NiSi2 [Fm-3m], interstitial N atom (N_i), under 1 bar of N2, if no compound forms / RPBE on rescaled r2SCAN geometries (remark: not checked against measurements) / common logarithm of the equilibrium N-to-host atom ratio in solid solution at 100 °C: -28.4 / common logarithm of the equilibrium N-to-host atom ratio in solid solution at 400 °C: -17.3 / common logarithm of the equilibrium N-to-host atom ratio in solid solution at 800 °C: -12.2
TiC [Fm-3m], interstitial N atom (N_i), N takes a site of C and pushes that atom out, under 1 bar each of NH3 and H2, if no compound forms / DFT (r2SCAN) (remark: not checked against measurements; the lowest interstitial has a host atom off its site, which may take a high barrier to reach; in the undisturbed crystal it would dissolve less, bind to vacancies much more strongly and perhaps move faster) / common logarithm of the equilibrium N-to-host atom ratio in solid solution at 100 °C: -21.9 / common logarithm of the equilibrium N-to-host atom ratio in solid solution at 400 °C: -11.1 / common logarithm of the equilibrium N-to-host atom ratio in solid solution at 800 °C: -5.9